Simulation summary

r2SCAN gives the (110) surface of ScIrCoIn (F-43m) (4.4 Å film) a spin polarisation near the Fermi level of -49.20 % and a largest spin moment on one atom of 1.705 μB. PBEsol gives a niobium-for-ruthenium substitution (NbRu) in LiAg3Ru2O6 (C2/m) (on 1 of 6 sublattice sites) a spin polarisation near the Fermi level of -53.17 %.